Pb4Se2STe (Cmmm) by LDA (remark: doubtful: the cell and its end members may not have kept one structure) => mixing enthalpy with respect to Cmmm Pb4Se3Te and Cmmm Pb4S3Te -8.173 meV/atom